According to DFT-r2SCAN, Cu3TaTeS3 (R3m) (at 300 K) has a phonon frequency at 50% of cumulative κ_lat (grain size 100 nm) of 46 1/cm and a phonon frequency at 90% of cumulative κ_lat (grain size 100 nm) of 65 1/cm.
At the r2SCAN+rVV10 level, SiTe (Cmc2_1) (for T = 300 K) shows a phonon frequency at 50% of cumulative κ_lat (grain size 100 nm) of 71 1/cm and a phonon frequency at 90% of cumulative κ_lat (grain size 100 nm) of 253 1/cm.
At the DFT-r2SCAN level, Na2O6Pt2Zn (C2/m) (for T = 300 K) shows a phonon frequency at 50% of cumulative κ_lat (grain size 100 nm) of 87 1/cm and a phonon frequency at 90% of cumulative κ_lat (grain size 100 nm) of 190 1/cm.
At the DFT-r2SCAN level, SrAg2P4O12 (P4/nbm) (at 300 K) shows a phonon frequency at 50% of cumulative κ_lat (grain size 100 nm) of 85 1/cm and a phonon frequency at 90% of cumulative κ_lat (grain size 100 nm) of 495 1/cm.
According to r2SCAN+U, Y2MnPdO6 (P21/c) (at 600 K) has a phonon frequency at 50% of cumulative κ_lat (grain size 100 nm) of 78 1/cm and a phonon frequency at 90% of cumulative κ_lat (grain size 100 nm) of 261 1/cm.
At the DFT-r2SCAN level, B4MoTb (Pbam) (for T = 600 K) shows a phonon frequency at 50% of cumulative κ_lat (grain size 100 nm) of 108 1/cm and a phonon frequency at 90% of cumulative κ_lat (grain size 100 nm) of 430 1/cm.
According to DFT-r2SCAN, CrN2 (P-6m2) (at 600 K) has a phonon frequency at 50% of cumulative κ_lat (grain size 100 nm) of 285 1/cm and a phonon frequency at 90% of cumulative κ_lat (grain size 100 nm) of 532 1/cm.
According to r2SCAN+rVV10, ordered Ga0.5Al0.5Te (P-6m2) (for T = 300 K) has a phonon frequency at 50% of cumulative κ_lat (grain size 100 nm) of 60 1/cm and a phonon frequency at 90% of cumulative κ_lat (grain size 100 nm) of 89 1/cm.